First-principles data

When thallium gold sulfide (TlAu3S2) (space group C2/m, No. 12) is calculated with HSE06@PBE, the calculated smallest direct gap is 1.494 eV.
When HfZrTi2O8 (space group Pm) (+1.5% uniaxial strain along [010]) is calculated with PET-OMat-S (machine-learned potential), the volume is 19.1 Å³/atom.
We ran DFT-LDA on indium scandium selenide (InScSe3) (space group P6_3/mmc, No. 194) and found that its elastic constant C44 is 22.92 GPa and its Poisson's ratio (Hill average) is 0.392.
We ran WC on orthorhombic dinickel germanide (-2% (100) biaxial strain) and found that its volume is 11.5 Å³/atom.
We ran rigid-ion Morse (force field) on calcium zinc oxide (CaZn5O6) (space group R3, No. 146) and found that its volume is 12.4 Å³/atom.
We ran PBE+D3(BJ) on Ga4Te2SeS (space group P3m1, No. 156) and found that its volume is 26.4 Å³/atom.
When a two-dimensional structure of tungsten(IV) sulfide (ε_biax = +2.4% in plane) is calculated with DFT (PBEsol), the mean distance to the nearest neighbour is 2.415 Å, the height between the outermost atoms is 3.084 Å, the shortest distance from W to its first shell of neighbours is 2.415 Å and the longest distance from W to its first shell of neighbours is 2.415 Å.
We ran r2SCAN+D3(BJ) on W2Nb2Se7Te (space group Pm, No. 6) (+3% (001) biaxial strain) and found that its calculated band gap is 0.00 eV.